Calculated properties

Zr2VMnGe2 in P-4m2, tetragonal, (001)-oriented surface, t_film = 7.1 Å; r²SCAN (remark: doubtful: it includes the strain energy of another functional's geometry); surface energy 1.99 J m⁻²